Simulation summary

1T-vanadium(IV) selenide (ε_[0001] = -2%, uniaxial) was studied in HSE06+D3(BJ), where its magnetic moment per atom equals 0.34 μ_B/atom.
Within AM05, SnRu2Mn (space group #123) is found to have a magnetic moment per atom of 0.78 μ_B/atom.
VMg2I6 (space group #162) was studied in HSE06+D3, where its magnetic moment per atom equals 0.33 μ_B/atom.
RuFe5 (space group #12) was studied in r2SCAN+rVV10, where its magnetic moment per atom equals 2.33 μ_B/atom.
Within HSE, Ni7Pt (space group #225) is found to have a magnetic moment per atom of 0.89 μ_B/atom.
Within r²SCAN, Mn3Hg3Se4Te2 (space group #156) (remark: not the ground state) is found to have a magnetic moment per atom of 1.25 μ_B/atom.
BaNiZnF6 (space group P312) was studied in LDA, where its magnetic moment per atom equals 0.22 μ_B/atom.
FeSrCs2O6 (space group #225) was studied in GGA-PBEsol (remark: not the ground state), where its magnetic moment per atom equals 0.60 μ_B/atom.
Within r2SCAN+SOC, FeInB2O6 (space group #148) (ε_[11-20] = -2%, uniaxial) (remark: not the ground state) is found to have a magnetic moment per atom of 0.50 μ_B/atom.
MnPdO2 (space group #166) was studied in GGA-PBEsol, where its magnetic moment per atom equals 0.53 μ_B/atom.
Within r²SCAN, L21 AlFeCo2 ((001)-plane biaxial strain: -3%) is found to have a magnetic moment per atom of 1.25 μ_B/atom. Experimentally, unstrained AlFeCo2 (Heusler, Fm-3m) has a saturation moment per atom of 1.3 μB (polycrystal, 4.2 K, SQUID magnetometry).
Within HSE, MnRh (space group Pm-3m) (+2.4% biaxial strain in the (110) plane) is found to have a magnetic moment per atom of 2.52 μ_B/atom.
Within rVV10, FeF4 (iron(IV) fluoride) (space group #65) (+1.5% strain along the [100] axis, no transverse cell relaxation) (remark: not the ground state) is found to have a magnetic moment per atom of 0.00 μ_B/atom.
Within PBEsol+SOC, MnRh2Ga (space group Fm-3m) is found to have a magnetic moment per atom of 1.02 μ_B/atom.
Mn2EuP2 (space group #164) was studied in HSE, where its magnetic moment per atom equals 3.39 μ_B/atom.
Within PBEsol+SOC, Pd9FeHf2 (space group #164) (remark: not the ground state) is found to have a magnetic moment per atom of 0.36 μ_B/atom.
Within MN15-L, MnTe (space group Cmc21) is found to have a magnetic moment per atom of 0.00 μ_B/atom.
Within PBEsol+SOC, InPt2Fe (space group #123) (remark: not the ground state) is found to have a magnetic moment per atom of 0.83 μ_B/atom.
Within r²SCAN, AgMnF6 (space group #148) (same cell size and shape as ReAgF6) is found to have a magnetic moment per atom of 0.50 μ_B/atom.
MoNaCsCl6 (space group #149) ((0001)-plane biaxial strain: -2.4%) was studied in HSE, where its magnetic moment per atom equals 0.22 μ_B/atom.
CoCaOS (space group #36) ([010]–[100] shear strain: +1.5%) was studied in r²SCAN, where its magnetic moment per atom equals 0.00 μ_B/atom.
Within HSE, GaZnMn (space group #129) is found to have a magnetic moment per atom of 1.34 μ_B/atom.
Cu3V (space group #221) was studied in GGA-PBEsol, where its magnetic moment per atom equals 0.74 μ_B/atom.
Ru2TbB2 (space group #139) was studied in LDA, where its magnetic moment per atom equals 0.00 μ_B/atom.
V2SSe2Te (space group #156) was studied in r2SCAN+SOC, where its magnetic moment per atom equals 0.41 μ_B/atom.
Within GGA-PBEsol, K2FeGeTe4 (space group I-42m) (+1% uniaxial strain along [001]) is found to have a magnetic moment per atom of 0.50 μ_B/atom.
AlCoIrZr (space group #216) ((001)-plane biaxial strain: +2.4%) was studied in vdW-DF-cx, where its magnetic moment per atom equals 0.25 μ_B/atom.
CuCl3 (space group #12) was studied in r2SCAN+D3(BJ), where its magnetic moment per atom equals 0.00 μ_B/atom.
Within r²SCAN, Hf2Mn3Ir (space group R-3m) (remark: not the ground state) is found to have a magnetic moment per atom of 1.30 μ_B/atom.
full-Heusler Co2FeGe (ε_[111] = +0.8%, uniaxial) was studied in HSE, where its magnetic moment per atom equals 1.50 μ_B/atom. When unstrained Co2FeGe (Fm-3m) is measured, the saturation moment per atom is 1.39 μB (at 4.2 or 5 K).
MnNaSe2 (space group #119) was studied in vdW-DF-cx, where its magnetic moment per atom equals 1.00 μ_B/atom.
Within LAK, L12 Pd3V (+2.25% strain along the [111] axis, no transverse cell relaxation) (remark: not the ground state) is found to have a magnetic moment per atom of 0.41 μ_B/atom.